First-principles data

GGA-PBEsol run on tetragonal ordered In0.75Ga0.25Se (I422, no. 97), (110) in-plane biaxial strain of -1.2% finished: out-of-plane strain ε_⊥ for the (110) orientation = 0.847 %
PBE+D3(BJ) run on In2SbBi (P4mm), +2.4% biaxial strain in the (110) plane finished: out-of-plane strain ε_⊥ for the (110) orientation = -1.855 %
GGA-PBE run on tetragonal Al2Ga3InN6 (P-4m2, no. 115), (110) in-plane biaxial strain of -2.25% finished: out-of-plane strain ε_⊥ for the (110) orientation = 2.303 %
GGA-PBEsol run on tetragonal SSiZr (P4/nmm, no. 129), (110) in-plane biaxial strain of +1.6% finished: out-of-plane strain ε_⊥ for the (110) orientation = -0.561 %
GGA-PBE run on beta-Si2Sr (I41/amd, no. 141), (110) in-plane biaxial strain of +1.5% finished: out-of-plane strain ε_⊥ for the (110) orientation = -0.701 %
GGA-PBEsol run on tetragonal Co6FePt (P4/mmm, no. 123), (110) in-plane biaxial strain of +1.5% finished: out-of-plane strain ε_⊥ for the (110) orientation = -1.023 %
GGA-PBEsol run on tetragonal CuNa3O3 (P42/mnm, no. 136), (110) in-plane biaxial strain of +1.5% finished: out-of-plane strain ε_⊥ for the (110) orientation = -0.773 %
DFT-LDA run on tetragonal ordered PbS0.5Se0.5 (P4/mmm, no. 123), (110) in-plane biaxial strain of -1.2% finished: out-of-plane strain ε_⊥ for the (110) orientation = 0.209 %